compound, symmetry, case, functional, result
Lu2Sn2O7, Fd-3m, Mg on Lu's site, r2SCAN with HSE06 band edges, "E_ZPL (electron capture, initial charge 0) 3.62 eV; relaxation energy for electron capture in charge state 0 1.05 eV; ⟨ħω⟩ (e⁻ capture, initial q = 0) 51 meV; lower limit on the Huang–Rhys factor for electron capture by a center of charge 0 20.6; classical barrier for electron capture by multiphonon emission at a center of charge 0 1.56 eV; vertical emission energy for radiative electron capture by the 0 state 2.56 eV"
Ca2 Mo1 O4(001) surface, #61, "O-terminated, with Ca beneath, from the bulk band edges", HSE06, electron affinity 1.16 eV